Y$_{2}$GaP (C2/m, #12)
functional: N12
volume: 23 Å^3/atom

YNi$_{6}$P$_{4}$ (P-6m2, #187)
functional: DFT-PBEsol
volume: 12 Å^3/atom